Calculated properties

## Ti2AlN (space group P63/mmc), MAX-phase structure, in tension along [10-10], other stresses relaxed
RPBE results
true stress in tension at 1% strain: 2.61 GPa
true stress in tension at 2.5% strain: 6.21 GPa
true stress in tension at 5% strain: 11.2 GPa
true stress in tension at 7.5% strain: 15.0 GPa
true stress in tension at 10% strain: 17.7 GPa
true stress in tension at 12.5% strain: 19.6 GPa

## vanadium aluminum carbide (space group P6$_{3}$/mmc, #194), vacancy-assisted titanium migration, on the Al sublattice, in a pair with one Al vacancy
r²SCAN results
remark: not checked against measurements; activation energies built on it missed their lab check
migration barrier within the (001) plane: 1.10 eV
E$_{saddle}$,max (solute hops) − E$_{min}$ (solute–vacancy pair): 1.10 eV